Calculated properties

According to HSE06, a Ga-on-Si substitution (Ga_{Si}) (next to 4 Pt, 3 Si and 3 Ti) in TiPtSi2 (space group Pmn2_1) (1-in-16 replacement) (remark: doubtful: it includes the strain energy of another functional's geometry) has a substitutional energy of -0.40 eV. According to HSE06, a Nb-on-Pd substitution (Nb_{Pd}) in cubic PdSe2 (1-in-8 replacement) (remark: doubtful: it includes the strain energy of another functional's geometry) has a substitutional energy of -0.76 eV. According to optPBE-vdW, a P-on-Te substitution (P_{Te}) in La6IrTe2 (space group P31m) (1-in-6 replacement) (remark: doubtful: it includes the strain energy of another functional's geometry) has a substitutional energy of 0.40 eV. According to PBEsol, a Ge-on-In substitution (Ge_{In}) in MgLaZn2In (space group I-4m2) (1-in-5 replacement) has a substitutional energy of -0.21 eV. According to optB88-vdW, a Zn-on-Al substitution (Zn_{Al}) (site 1 of 6) in ordered AlAs0.5Sb0.5 (space group Pm) (1-in-12 replacement) (remark: doubtful: it includes the strain energy of another functional's geometry) has a substitutional energy of 1.09 eV. According to SevenNet-l3i5 (machine-learned potential), Al substituting for Si (site 4 of 4) in Nb4IrPd3Si4 (space group Pm) (1 in 8) has a substitutional energy of 0.60 eV. According to PET-OMat-S (machine-learned potential), a Bi-on-Cu substitution (Bi_{Cu}) in CuO (space group P4_2/mmc) (1-in-16 replacement) has a substitutional energy of 0.23 eV. At the mBEEF level, a Mo-on-Sc substitution (Mo_{Sc}) in ScZrS (space group P4/nmm) (1-in-8 replacement) (remark: doubtful: it includes the strain energy of another functional's geometry) shows a substitutional energy of 3.14 eV. At the PBEsol level, a Mg-on-Ta substitution (Mg_{Ta}) in TaSi2 (space group P3_112) (1-in-9 replacement) shows a substitutional energy of 2.63 eV. According to r2SCAN, an In-on-Al substitution (In_{Al}) (site 2 of 2) in LaIrAl2 (space group R3m) (1-in-16 replacement) has a substitutional energy of 0.47 eV. At the r2SCAN level, a Se-on-As substitution (Se_{As}) in ordered ScP0.5As0.5 (space group P4/mmm) (1-in-8 replacement) shows a substitutional energy of -1.11 eV. At the r2SCAN level, a Ga-on-Sn substitution (Ga_{Sn}) (site 1 of 2) in AuAg12Sn3 (space group Amm2) (1-in-6 replacement) shows a substitutional energy of 0.00 eV.